Simulation summary

| Formula | Theory | Remark | ΔE_seg (reference: most stable solute site in bulk Ir, negative = segregation favored) [eV] |
|---|---|---|---|
| Ru diffusion along the Σ5 (210)[001] symmetric tilt grain boundary in fcc Ir | PBEsol | the same calculation in r2SCAN missed its lab check; not relaxed in its magnetic state | -0.02 |